Calculated properties

m-HfO2, Cu–Ba defect pair (Cu(i)–Ba(Hf)), charge 0, spin 1/2, about C1 symmetry, nucleus: O with 1 Cu at 1.93 Å and 3 Hf at 2.13 to 2.21 Å, 1.93 Å from the atom with the most spin
functional: DD-PBE0 on HSE06 geometries
¹⁷O hyperfine coupling (Axx + Ayy + Azz)/3: -33.8 MHz
uniaxial hyperfine constant b of the oxygen-17 nucleus (A∥ = a + 2b): -18.0 MHz
¹⁷O NQCC: -3.15 MHz
spin density integrated over the atom's Voronoi cell: 0.099 electrons